Simulation summary

When Ca2Mg2OF6 (space group No. 59) (-2% biaxial strain parallel to (001)) is calculated with DFT-PBEsol, the strain-induced change in total energy is 5.890 meV per atom and the mean in-plane normal stress in the tension-positive convention is -3.446 GPa.